Calculations on Ni3Ir (Immm, orthorhombic) with MACE-MPA-0 (machine-learned potential) yield a volume per atom of 12.1 Å^3/atom.

Calculations on RbFeF6 (R-3m, rhombohedral) with MS-B86bl yield a volume per atom of 18.3 Å^3/atom.